BiSb$_{3}$Te$_{6}$(0001) surface [R3m], Te termination above Sb, Te and Bi, from the bulk band edges | r2SCAN+rVV10 | ionization potential: 4.71 eV
Ba$_{2}$P$_{7}$Br(100) surface [P2$_{1}$/m], Br termination above Ba and 2 P, from the bulk band edges | HSE06 | ionization potential: 5.38 eV
CaSiP2 [I-42d], (110) surface, ending in P over CaSi, from the bulk band edges | r2SCAN | ionization potential: 4.26 eV
tetracalcium phosphate (Ca$_{4}$O(PO$_{4}$)$_{2}$), (001) surface plane, a half layer of Ca$_{2}$O$_{6}$ termination above O, from the bulk band edges | r2SCAN | ionization potential: 5.75 eV
silver cadmium gallium sulfide (AgCd$_{2}$GaS$_{4}$) [I$\bar{4}$2m], (110) surface plane, AgGaS$_{2}$ termination above S, from the bulk band edges | r2SCAN | ionization potential: 6.13 eV
vanadium iridium germanide (VIrGe) [F$\bar{4}$3m], (100) surface plane, a half layer of Ir termination above VGe, from the bulk band edges | r2SCAN | ionization potential: 4.74 eV
rock-salt strontium monoselenide(210) surface [Fm$\bar{3}$m], SrSe termination above SrSe, from the bulk band edges | r2SCAN+rVV10 | ionization potential: 4.83 eV
thallium praseodymium telluride (TlPrTe$_{2}$) [R$\bar{3}$m], (10$\bar{1}$4) surface plane, Te termination above TlPr, from the bulk band edges | HSE06 (remark: 4f levels left out) | ionization potential: 4.19 eV